formula & system & functional & remark & electron affinity χ [eV] \\
\hline
BiSbSe3 & sheet, +0.75% biaxial strain in its plane & PBEsol & doubtful & 5.18 \\